First-principles data

Al5Ga3P4As4 (space group Cm) by HSE06 hybrid DFT -> formation energy per atom -0.36 eV atom⁻¹
MgBe2Zn2S5 (space group R3m) by r²SCAN+D3(BJ) (remark: doubtful: it includes the strain energy of another functional's geometry) -> formation energy per atom -1.19 eV atom⁻¹